[RPBE] Ge dangling bond backed by two Si and one Ge near the interface of SiO2 on relaxed Si0.5Ge0.5(001), 1.4 Å into the Si0.5Ge0.5 from interface 1, total charge 0, reaction: Ge-Cl + H2O → Ge-OH + HCl (remark: one path at one site in one model; an end point may not be fully relaxed; not checked against measurements): relative energy of the initial configuration (zero: neutral passivated defect alone + gaseous H2O) = 0.81 eV, final-state energy minus the summed energies of the separate neutral passivated site and gas-phase H2O molecule = 1.59 eV
[r²SCAN] Si3≡Si• dangling bond near the HfSiO4/Si(001) interface, 0.5 Å into the Si from interface 2, the lower (001) face of Si against HfSiO4, total charge 0, reaction: Si-F + H2O → Si-OH + HF (remark: one path at one site in one model; an end point may not be fully relaxed; not checked against measurements): relative energy of the initial configuration (zero: neutral passivated defect alone + gaseous H2O) = -0.14 eV, transition state (TS) energy with the non-interacting neutral passivated defect and H2O gas molecule as the reference = 0.44 eV, final-state energy minus the summed energies of the separate neutral passivated site and gas-phase H2O molecule = -0.17 eV
[RPBE] Si dangling bond backed by two O and one Si near the SiO2/Si(001) interface (model 2), 0.9 Å into the amorphous SiO2 from interface 1, total charge 0, reaction: Si-F + H2O → Si-OH + HF (remark: one path at one site in one model; not checked against measurements): relative energy of the initial configuration (zero: neutral passivated defect alone + gaseous H2O) = 0.15 eV, transition state (TS) energy with the non-interacting neutral passivated defect and H2O gas molecule as the reference = 1.68 eV
[RPBE] near-interface indium dangling bond (backed by two phosphorus atoms and one oxygen atom) in a stack of Al2O3 on indium-terminated InP(001), 0.4 Å into the InP from interface 2, the lower cation-terminated (001) face of InP against Al2O3, total charge 0, reaction: In-H + H2O → In-OH + H2 (remark: one path at one site in one model; an end point may not be fully relaxed; the path dips below its start; not checked against measurements): relative energy of the initial configuration (zero: neutral passivated defect alone + gaseous H2O) = 0.22 eV